RaSr4Se5 (space group #12) by r2SCAN+rVV10 → energy spacing of the two uppermost valence bands 0.00 eV
CuMgScSe3 (space group #63) by DFT (r2SCAN) → energy spacing of the two uppermost valence bands 0.05 eV
ilmenite-type LiNbO3 (space group #148) by DFT (r2SCAN) → energy spacing of the two uppermost valence bands 0.10 eV
Hg2PBrCl (space group #12) by r2SCAN+rVV10 → energy spacing of the two uppermost valence bands 0.32 eV
CsYTe2 (space group #166) by r2SCAN+rVV10 → energy spacing of the two uppermost valence bands 0.00 eV
ordered Ba0.5Ca0.5Se (space group #166) by r2SCAN+rVV10 → energy spacing of the two uppermost valence bands 0.03 eV
Ba10LaBi9O30 (space group #2) by DFT (r2SCAN) → energy spacing of the two uppermost valence bands 0.01 eV
ordered CsCdAs0.5P0.5 (space group #99) by r2SCAN+rVV10 → energy spacing of the two uppermost valence bands 0.00 eV
Ba2MoN3 (space group #2) by DFT (r2SCAN) → energy spacing of the two uppermost valence bands 1.49 eV
BeIn2Se4 (space group #82) by r2SCAN+rVV10 → energy spacing of the two uppermost valence bands 0.00 eV
Ba2ZrTe4 (space group #11) by r2SCAN+rVV10 → energy spacing of the two uppermost valence bands 0.05 eV
Ca3MgO4 (space group Cmmm) by DFT (r2SCAN) → energy spacing of the two uppermost valence bands 0.00 eV
CsK2CuS2 (space group #58) by r2SCAN+rVV10 → energy spacing of the two uppermost valence bands 0.00 eV
RhPSe (space group Pmn21) by DFT (r2SCAN) → energy spacing of the two uppermost valence bands 0.45 eV
K2AtBr (space group #166) by r2SCAN+rVV10 → energy spacing of the two uppermost valence bands 0.00 eV
Nd6N3S4Br (space group #62) by DFT (r2SCAN) → energy spacing of the two uppermost valence bands 0.00 eV
kieserite-type MgSeO4·H2O (space group C2/c) by DFT (r2SCAN) → energy spacing of the two uppermost valence bands 0.07 eV
K2Y4Cu4Se9 (space group C2/m) by DFT (r2SCAN) → energy spacing of the two uppermost valence bands 0.02 eV
CsRbSiO2S (space group #12) by r2SCAN+rVV10 → energy spacing of the two uppermost valence bands 0.00 eV
C10H16Ag2I4N4 (space group #2) by r2SCAN+rVV10 → energy spacing of the two uppermost valence bands 0.11 eV
Bi2Sn3S6 (space group #12) by r2SCAN+rVV10 → energy spacing of the two uppermost valence bands 0.26 eV
Hg3GeS2F6 (space group C2/m) by DFT (r2SCAN) → energy spacing of the two uppermost valence bands 0.12 eV
SrLa2TeO7 (space group P21/c) by DFT (r2SCAN) → energy spacing of the two uppermost valence bands 0.00 eV
HgC4N2H4Cl2 (space group #74) by r2SCAN+rVV10 → energy spacing of the two uppermost valence bands 0.00 eV